Simulation summary

Q: What does DD-r2SCANH with spin-orbit coupling give for Y2O6S [C2/c, no. 15]?
A: The calculated band-gap energy is 8.49 eV.

Q: What does r2SCAN give for Pd2IrHf [P4/mmm, no. 123]?
A: The net magnetic moment μ is 0.00 μ_B/atom.

Q: What does r2SCAN+rVV10 give for Cd2V2O7 [Fd-3m]?
A: The calculated density is 6.01 g cm⁻³, the formation energy ΔEcp relative to the most competing phases is 81 meV/atom and the cohesive energy is 5.07 eV atom⁻¹.

Task: estimate the r2SCAN result for ZrPrN2 [R-3m, no. 166].
Answer: compression modulus 198 GPa